First-principles data

Within HSE06 hybrid DFT, interstitial Mn in zinc-blende GaP [F-43m] is found to have a d_min(Mn–P), q = +2 of 2.40 angstrom, a d_min(Mn–P), q = +1 of 2.34 angstrom and a d_min(Mn–P), q = 0 of 2.32 angstrom.